AgGa$_{3}$ (P4/mmm, #123) | DFT-HSE06 (remark: without LO-TO splitting) | highest optical phonon frequency at Γ: 159 cm⁻¹
LaCuTe (P4/nmm), on the lattice of LaAuTe | PET-OMat-S (machine-learned potential) (remark: without LO-TO splitting) | highest optical phonon frequency at Γ: 128 cm⁻¹
Sr$_{2}$CuI$_{6}$ (C2/m, #12) | r²SCAN+rVV10 (remark: without LO-TO splitting) | highest optical phonon frequency at Γ: 221 cm⁻¹
Hf$_{3}$Mn$_{2}$In (Cmmm, #65) | DFT-r2SCAN (remark: doubtful: a missing or small moment may come from starting with too little spin, or none; without LO-TO splitting) | highest optical phonon frequency at Γ: 237 cm⁻¹